DFT results

Q: What does HSE06@PBE give for a two-dimensional crystal of MoSSe (Pm, monoclinic) (2-layer) (remark: doubtful)?
A: The conduction band minimum below the vacuum level is 3.93 eV.

Q: What does PBE give for a (0001) slab of Li₂AgP (P6₃/mmc, hexagonal) (film thickness 7.7 Å)?
A: The conduction band minimum below the vacuum level is 1.97 eV.

Q: What does PBE+D3(BJ) give for a two-dimensional crystal of SnSSe (P3̄m1, trigonal) (4-layer)?
A: The conduction band minimum below the vacuum level is 5.07 eV.

Experimentally, PbS (Fm-3m) has an electron affinity of 4.6 eV (300 K).
Task: estimate the r2SCAN result for a (001) slab of rock-salt PbS (film thickness 12.0 Å).
Answer: conduction band minimum below the vacuum level 2.90 eV

Task: estimate the SCAN result for a (110) slab of zinc-blende BeS (F4̄3m, cubic) (film thickness 20.7 Å).
Answer: conduction band minimum below the vacuum level 3.40 eV

Q: What does LDA give for a (112̄0) slab of SnPbSSe (P3m1, trigonal) (film thickness 8.1 Å) (remark: doubtful: the cells may differ in a second way, such as a distortion that only some of them made, so their differences needn't come from the stated change)?
A: The conduction band minimum below the vacuum level is 4.11 eV.

Task: estimate the PBEsol+D3 result for a two-dimensional crystal of Ga₂TeS (R3m, rhombohedral) (4-layer) (remark: doubtful).
Answer: conduction band minimum below the vacuum level 5.54 eV

Task: estimate the PBE result for a slab model of the (101̄0) surface of ZnSe (thickness of about 10 Å, with substitution of the outermost Se by Te).
Answer: conduction band minimum below the vacuum level 3.64 eV

Q: What does HSE06 give for a two-dimensional crystal of Ge₂AsP?
A: The conduction band minimum below the vacuum level is 3.61 eV.

Task: estimate the PBE result for a (001) slab of Li₄NF (I4₁/a, tetragonal) (film thickness 7.4 Å).
Answer: conduction band minimum below the vacuum level 1.54 eV

Task: estimate the LDA+SOC result for a two-dimensional crystal of 1T-HfSe₂ (4-layer).
Answer: conduction band minimum below the vacuum level 5.33 eV

Task: estimate the PBEsol+D3(BJ) result for a (112̄0) slab of Zn₂STe (P3m1, trigonal) (film thickness 4.0 Å).
Answer: conduction band minimum below the vacuum level 2.94 eV

Q: What does PBE0@PBE give for a (001) slab of rutile MgF₂ (P4₂/mnm, tetragonal) (film thickness 6.2 Å)?
A: The conduction band minimum below the vacuum level is 1.45 eV.

Task: estimate the PBE result for a two-dimensional crystal of WMoSe₄ (Pmma, orthorhombic) (2-layer).
Answer: conduction band minimum below the vacuum level 3.84 eV

Q: What does PBEsol+D3(BJ) give for the (11-20) surface of Zn2SSe (P3m1) (4.0 Å film)?
A: The conduction band minimum below the vacuum level is 3.08 eV.

Task: estimate the PBE result for a (110) slab of orthorhombic CrVO₄ (film thickness 4.6 Å).
Answer: conduction band minimum below the vacuum level 6.16 eV